Formula & Symmetry & Method & Density of states within about 0.2 eV of the Fermi energy [states/eV per atom] & Average band velocity magnitude at E$_{F}$ [10⁵ m/s] & Modulus of rigidity (Hill average) [GPa] & Young's modulus (Voigt–Reuss–Hill average) [GPa] & Elastic constant C$_{11}$ [GPa] & Elastic constant C$_{12}$ [GPa] \\
\hline
LaAgZn2 & R-3m & PBEsol & 0.836 & 4.101 & 20.35 & 55.44 & 122.2 & 60.23 \\